Computed values

formula & symmetry & functional & onset of direct absorption at 1 per μm [eV] & calculated onset above band gap [eV] & onset of direct absorption at 10 per μm [eV] & direct absorption at 589 nm [per μm] & efficiency of an ideal solar cell 0.5 μm thick by direct absorption [%] \\
\hline
Br$_6$GdIr & C2, #5 & r2SCAN+rVV10 shifted to the HSE06 gap & 3.35 & 0.30 & 3.52 & 0.00 & 1.9 \\